* rhombohedral Sb2Se2Te in R3m: optB88-vdW (remark: doubtful: it includes the strain energy of another functional's geometry) formation enthalpy -0.2 eV atom⁻¹
* monoclinic ZrSnSe4 in P2/m, atomically thin sheet, 1 layer: LDA formation enthalpy -0.7 eV atom⁻¹